Q: What does r2SCAN+rVV10 give for 2L-MnTe2?
A: The perpendicular interlayer spring constant per unit area (k⊥) is 70.0 GPa/nm, the tangential stiffness is 22.6 GPa/nm and the interlayer gap measured between outermost atom centers is 3.036 angstrom.

Q: What does r2SCAN give for the a-Sn0.5Ti0.5O1.45N0.36–GaN interface (remark: a learned potential made the glass)?
A: The volumetric mass density of the gate dielectric is 4.715 g/cm3 and the ion-clamped dielectric constant of the insulator is 5.062.

Task: estimate the r2SCAN+rVV10 with HSE06 band edges result for HfSe2 monolayer/Os(0001) (remark: this method failed a lab check: a barrier's change between two contacts, against spectra).
Answer: n-type Schottky barrier 0.306 eV and p-type Schottky barrier 0.83 eV

Q: What does r2SCAN give for ScZn on SiGe(001)?
A: The interfacial energy γ is -0.41 J/m².

Q: What does r2SCAN+rVV10 with HSE06 band edges give for Fm-3m TaN(100) on F-43m AlSb(100) (remark: this method failed a lab check: a barrier's change between two metals on one substrate)?
A: The n-type Schottky barrier is 1.16 eV and the p-type Schottky barrier is 0.39 eV.

Task: estimate the r2SCAN with HSE06 band edges result for a film of crystalline HfAlN2 on a-ZrO2, with 4.5 O/nm² at the interface (remark: a learned potential made the glass; doubtful).
Answer: p-type Schottky barrier 4.32 eV

Task: estimate the r2SCAN with hybrid band edges result for the a-B0.7Al0.3O1.5–GaN interface (remark: a learned potential made the glass).
Answer: valence band offset (barrier for holes from the semiconductor into the insulator) 1.855 eV

Task: estimate the r2SCAN result for ZrNi on InAlAs2(001).
Answer: interfacial energy γ -0.02 J/m²

Q: What does r2SCAN+rVV10 give for Fm-3m Ar(110) covered by I-42d CuAlTe2(110)?
A: The work of separation (WoS) is 0.09 J/m², the shortest film–substrate distance is 3.51 angstrom and the interface dipole Δ is 0.12 eV.

Q: What does r2SCAN+rVV10 give for Pm-3m Ca3PN(110) covered by Cmcm Pd3Te2(010)?
A: The shortest film–substrate distance is 2.07 angstrom and the interface dipole Δ is 2.55 eV.

Q: What does r2SCAN+rVV10 give for Pmn21 Cu2MgSiS4(110) covered by Pnnm FeAs2(010)?
A: The work of separation (WoS) is 0.72 J/m², the shortest film–substrate distance is 2.34 angstrom and the interface dipole Δ is 0.16 eV.

Q: What does r2SCAN+rVV10 give for Pnma SnSe(100) covered by C2/c LuNbO4(22-1)?
A: The work of separation (WoS) is 0.45 J/m², the shortest film–substrate distance is 2.31 angstrom and the interface dipole Δ is 0.19 eV.